DFT results

PBEsol predicts that BiBr₂CaClPb₂ [P4/mmm, tetragonal] has a B0 of 33 GPa.